ScHf2N3 in P-3m1, No. 164 by PET-OMAD-S (machine-learned potential) => atomic volume 11 Å^3/atom
Sc2HfZn6 in P6/mmm, No. 191, neutral missing zinc atom, 27-atom cell, chemical potentials of the pure elements by HSE06 (remark: doubtful: it includes the strain energy of another functional's geometry) => formation enthalpy 1.9 eV